Crystal  System  Theory  Remark  Result
reduced-density amorphous InGaZnO₄ (ρ = 5.53 g cm⁻³)  O atom (neighbours Zn at 1.86 Å (which has 3 O), In at 2.03 Å (4 O), In at 2.19 Å (6 O); 2.82 Å from the defect) at an O vacancy (charge +2; the missing O was bonded to 2 In and 1 Ga; nearest metals In at 2.4 Å, In at 2.5 Å, Ga at 2.9 Å, Ga at 3.0 Å and Zn at 3.1 Å), 1 eV broadening, energy scale calibrated to ZnO's measured peak  r²SCAN with a full core hole  such values missed their lab check; a learned potential made the glass  oxygen K-edge photoabsorption onset (defined by σ reaching 0.25 Mb) 530.48 eV; centroid energy of the O K-edge absorption spectrum between 528 and 548 eV 538.27 eV; E_peak (O K-edge XAS, peak 1 of 3) 530.9 eV; energy position of oxygen K-edge XANES peak 2 of 3 534.6 eV; O K-edge absorption peak energy (3rd of 3 peaks) 544.1 eV
amorphous In-Ga-Zn oxide (In:Ga:Zn = 1:3:6)  random O atom, defect-free  r²SCAN with a full core hole  such values missed their lab check; a learned potential made the glass  O K-edge onset (σ = 0.25 Mb, 1 eV broadening, calibrated to expt. ZnO peak, avg. of 32 sites) 532.32 eV; lowest O K-edge XAS onset energy among 32 sites (at a cross section of 0.25 Mb, broadened by 1 eV, aligned to the experimental ZnO peak) 531.46 eV; highest site-resolved O K-edge NEXAFS onset (32 sites, threshold of 0.25 Mb, spectra broadened by 1 eV and calibrated to the experimental peak of ZnO) 533.26 eV; 1σ dispersion in the onset position of the oxygen K absorption edge over 32 sites 0.43 eV; site-averaged oxygen K-edge X-ray absorption onset for the 4 atoms bound to 2 gallium and 1 zinc (taken at 0.25 Mb after 1 eV broadening and calibration to the experimental peak of ZnO) 532.57 eV; site-averaged oxygen K-edge X-ray absorption onset for the 3 atoms bound to 1 gallium and 2 zinc (taken at 0.25 Mb after 1 eV broadening and calibration to the experimental peak of ZnO) 532.31 eV
a-In–Ga–Zn–O with cation ratio In:Ga:Zn = 1:1:4  O atom (neighbours Ga at 1.82 Å (which has 4 O), Zn at 1.88 Å (4 O), In at 2.21 Å (6 O)), defect-free, quenched sample 2, 1 eV broadening, energy scale calibrated to ZnO's measured peak  LAK with a full core hole on r²SCAN geometries  such values missed their lab check; a learned potential made the glass  oxygen K-edge photoabsorption onset (defined by σ reaching 0.25 Mb) 532.24 eV; centroid energy of the O K-edge absorption spectrum between 528 and 548 eV 538.27 eV; E_peak (O K-edge XAS, peak 1 of 2) 534.5 eV; energy position of oxygen K-edge XANES peak 2 of 2 544.1 eV
a-In–Ga–Zn–O with cation ratio In:Ga:Zn = 3:1:1  O atom (neighbours Ga at 1.90 Å (which has 5 O), Zn at 1.91 Å (4 O), Zn at 2.12 Å (5 O), In at 2.16 Å (6 O)), defect-free, quenched sample 1, 1 eV broadening, energy scale calibrated to ZnO's measured peak  LAK with a full core hole on r²SCAN geometries  such values missed their lab check; a learned potential made the glass  oxygen K-edge photoabsorption onset (defined by σ reaching 0.25 Mb) 532.55 eV; centroid energy of the O K-edge absorption spectrum between 528 and 548 eV 538.37 eV; E_peak (O K-edge XAS, peak 1 of 2) 535.6 eV; energy position of oxygen K-edge XANES peak 2 of 2 539.9 eV
a-In–Ga–Zn–O with cation ratio In:Ga:Zn = 5:1:3  O atom (neighbours Zn at 1.92 Å (which has 4 O), In at 2.04 Å (6 O), In at 2.06 Å (6 O)), defect-free, quenched sample 4, 1 eV broadening, energy scale calibrated to ZnO's measured peak  LAK with a full core hole on r²SCAN geometries  such values missed their lab check; a learned potential made the glass  oxygen K-edge photoabsorption onset (defined by σ reaching 0.25 Mb) 531.40 eV; centroid energy of the O K-edge absorption spectrum between 528 and 548 eV 538.46 eV; E_peak (O K-edge XAS, peak 1 of 4) 533.1 eV; energy position of oxygen K-edge XANES peak 2 of 4 535.8 eV; O K-edge absorption peak energy (3rd of 4 peaks) 537.3 eV; energy of the 4th of 4 peaks in the oxygen K-edge X-ray absorption spectrum 547.2 eV
amorphous In-Ga-Zn oxide (In:Ga:Zn = 10:1:1)  O atom (neighbours In at 2.02 Å (which has 5 O), In at 2.04 Å (5 O), In at 2.15 Å (4 O); 3.19 Å from the defect) at an O vacancy (charge 0; the missing O was bonded to 2 In and 1 Ga; nearest metals In at 1.7 Å, In at 1.8 Å, Ga at 2.2 Å, In at 3.6 Å and Zn at 3.8 Å), 1 eV broadening, energy scale calibrated to ZnO's measured peak  r²SCAN with half a core hole  such values missed their lab check; a learned potential made the glass; it may ionize in a larger cell  oxygen K-edge photoabsorption onset (defined by σ reaching 0.25 Mb) 531.10 eV; centroid energy of the O K-edge absorption spectrum between 528 and 548 eV 538.52 eV; E_peak (O K-edge XAS, peak 1 of 4) 533.9 eV; energy position of oxygen K-edge XANES peak 2 of 4 537.6 eV; O K-edge absorption peak energy (3rd of 4 peaks) 539.8 eV; energy of the 4th of 4 peaks in the oxygen K-edge X-ray absorption spectrum 545.9 eV
a-In–Ga–Zn–O with cation ratio In:Ga:Zn = 4:2:3  O atom (neighbours Ga at 1.81 Å (which has 4 O), Zn at 2.05 Å (4 O), In at 2.14 Å (6 O)), defect-free, quenched sample 4, 1 eV broadening, energy scale calibrated to ZnO's measured peak  r²SCAN with a full core hole  such values missed their lab check; a learned potential made the glass  oxygen K-edge photoabsorption onset (defined by σ reaching 0.25 Mb) 531.90 eV; centroid energy of the O K-edge absorption spectrum between 528 and 548 eV 538.37 eV; E_peak (O K-edge XAS, peak 1 of 4) 534.1 eV; energy position of oxygen K-edge XANES peak 2 of 4 536.7 eV; O K-edge absorption peak energy (3rd of 4 peaks) 540.9 eV; energy of the 4th of 4 peaks in the oxygen K-edge X-ray absorption spectrum 543.3 eV
a-In–Ga–Zn–O with cation ratio In:Ga:Zn = 5:1:6  O atom (neighbours In at 2.09 Å (which has 5 O), In at 2.19 Å (6 O), In at 2.37 Å (6 O), In at 2.45 Å (6 O)), defect-free, quenched sample 3, 1 eV broadening, energy scale calibrated to ZnO's measured peak  r²SCAN with half a core hole  such values missed their lab check; a learned potential made the glass  oxygen K-edge photoabsorption onset (defined by σ reaching 0.25 Mb) 530.89 eV; centroid energy of the O K-edge absorption spectrum between 528 and 548 eV 537.86 eV; E_peak (O K-edge XAS, peak 1 of 4) 532.4 eV; energy position of oxygen K-edge XANES peak 2 of 4 535.5 eV; O K-edge absorption peak energy (3rd of 4 peaks) 537.7 eV; energy of the 4th of 4 peaks in the oxygen K-edge X-ray absorption spectrum 539.4 eV
a-In–Ga–Zn–O with cation ratio In:Ga:Zn = 1:3:2  O atom (neighbours Ga at 1.83 Å (which has 4 O), Ga at 1.87 Å (4 O), In at 2.30 Å (6 O)), defect-free, quenched sample 3, 1 eV broadening, energy scale calibrated to ZnO's measured peak  LAK with a full core hole on r²SCAN geometries  such values missed their lab check; a learned potential made the glass  oxygen K-edge photoabsorption onset (defined by σ reaching 0.25 Mb) 532.46 eV; centroid energy of the O K-edge absorption spectrum between 528 and 548 eV 538.51 eV; E_peak (O K-edge XAS, peak 1 of 3) 534.8 eV; energy position of oxygen K-edge XANES peak 2 of 3 537.6 eV; O K-edge absorption peak energy (3rd of 3 peaks) 540.6 eV
amorphous indium-gallium oxide (1:1 In:Ga)  O atom (neighbours Ga at 1.97 Å (which has 5 O), In at 2.10 Å (5 O), In at 2.29 Å (5 O), In at 2.33 Å (5 O)), defect-free, quenched sample 1, rearranged to a lower form, 1 eV broadening, energy scale calibrated to ZnO's measured peak  r²SCAN with a full core hole  such values missed their lab check; a learned potential made the glass  oxygen K-edge photoabsorption onset (defined by σ reaching 0.25 Mb) 531.74 eV; centroid energy of the O K-edge absorption spectrum between 528 and 548 eV 538.35 eV; E_peak (O K-edge XAS, peak 1 of 4) 533.0 eV; energy position of oxygen K-edge XANES peak 2 of 4 535.0 eV; O K-edge absorption peak energy (3rd of 4 peaks) 537.1 eV; energy of the 4th of 4 peaks in the oxygen K-edge X-ray absorption spectrum 539.5 eV
a-In–Ga–Zn–O with cation ratio In:Ga:Zn = 2:1:1  O atom (neighbours In at 2.08 Å (which has 5 O), In at 2.11 Å (6 O), In at 2.14 Å (5 O)), defect-free, quenched sample 1, 1 eV broadening, energy scale calibrated to ZnO's measured peak  LAK with a full core hole on r²SCAN geometries  such values missed their lab check; a learned potential made the glass  oxygen K-edge photoabsorption onset (defined by σ reaching 0.25 Mb) 531.49 eV; centroid energy of the O K-edge absorption spectrum between 528 and 548 eV 538.47 eV; E_peak (O K-edge XAS, peak 1 of 2) 533.2 eV; energy position of oxygen K-edge XANES peak 2 of 2 540.3 eV
amorphous Ga2O3  O atom (neighbours Ga at 1.84 Å (which has 4 O), Ga at 1.89 Å (6 O), Ga at 1.90 Å (5 O)), defect-free, quenched sample 4, 1 eV broadening, energy scale calibrated to ZnO's measured peak  r²SCAN with half a core hole  such values missed their lab check; a learned potential made the glass  oxygen K-edge photoabsorption onset (defined by σ reaching 0.25 Mb) 533.08 eV; centroid energy of the O K-edge absorption spectrum between 528 and 548 eV 539.74 eV; E_peak (O K-edge XAS, peak 1 of 3) 535.7 eV; energy position of oxygen K-edge XANES peak 2 of 3 539.4 eV; O K-edge absorption peak energy (3rd of 3 peaks) 543.4 eV
amorphous indium-zinc oxide (1:1 In:Zn)  O atom (neighbours Zn at 1.98 Å (which has 4 O), In at 2.05 Å (5 O), In at 2.16 Å (6 O)), defect-free, quenched sample 2, 1 eV broadening, energy scale calibrated to ZnO's measured peak  LAK with a full core hole on r²SCAN geometries  such values missed their lab check; a learned potential made the glass  oxygen K-edge photoabsorption onset (defined by σ reaching 0.25 Mb) 531.25 eV; centroid energy of the O K-edge absorption spectrum between 528 and 548 eV 537.95 eV; E_peak (O K-edge XAS, peak 1 of 3) 533.8 eV; energy position of oxygen K-edge XANES peak 2 of 3 536.6 eV; O K-edge absorption peak energy (3rd of 3 peaks) 547.1 eV
a-In–Ga–Zn–O with cation ratio In:Ga:Zn = 2:1:2  O atom (neighbours In at 2.07 Å (which has 5 O), In at 2.13 Å (5 O), In at 2.15 Å (5 O), Zn at 2.20 Å (4 O)), defect-free, quenched sample 3, 1 eV broadening, energy scale calibrated to ZnO's measured peak  LAK with a full core hole on r²SCAN geometries  such values missed their lab check; a learned potential made the glass  oxygen K-edge photoabsorption onset (defined by σ reaching 0.25 Mb) 531.56 eV; centroid energy of the O K-edge absorption spectrum between 528 and 548 eV 538.39 eV; E_peak (O K-edge XAS, peak 1 of 3) 533.2 eV; energy position of oxygen K-edge XANES peak 2 of 3 538.6 eV; O K-edge absorption peak energy (3rd of 3 peaks) 541.7 eV
a-In–Ga–Zn–O with cation ratio In:Ga:Zn = 1:1:2  O atom (of a hydroxyl; neighbours Zn at 1.96 Å (which has 4 O), In at 2.13 Å (5 O); H at 0.979 Å; 0.98 Å from the defect) at interstitial H (charge +1; as a hydroxyl; nearest metals Zn at 2.3 Å, In at 2.5 Å, Zn at 2.6 Å, In at 2.7 Å and Zn at 3.2 Å), 1 eV broadening, energy scale calibrated to ZnO's measured peak  r²SCAN with half a core hole  such values missed their lab check; a learned potential made the glass  oxygen K-edge photoabsorption onset (defined by σ reaching 0.25 Mb) 533.02 eV; centroid energy of the O K-edge absorption spectrum between 528 and 548 eV 540.06 eV; position of the only O K-edge absorption peak 539.4 eV